{"formula": "Ir7Ni", "sg": "Fm-3m", "xc": "PBEsol+SOC", "density of states N(E) averaged over approximately EF ± 0.2 eV [states/eV per atom]": 1.144, "highest spin moment of any atom [μ_B]": 0.740, "largest orbital moment magnitude on any atom [μ_B]": 0.023}
{"formula": "Hg2Ge2PAs3", "sg": "Pc", "xc": "PBEsol", "E_rel (reference: C2 ordering, 50% unlike pairs) [meV atom⁻¹]": 1.490}